DFT results

| formula | space group | method | result |
|---|---|---|---|
| CdPdEu | Pnma, no. 62 | r2SCAN | nearest neighbours (Pd–Cd) 2.83 Å; nearest neighbours (Eu–Pd) 3.13 Å |
| titanium(III) metaphosphate (TiP3O9) | Cc, no. 9 | r²SCAN+U | electron mass (at 11° from the normal to the bc plane) 7.3 m_e; electron mass (at 11° from c) 18 m_e; electron mass (along b) 41 m_e |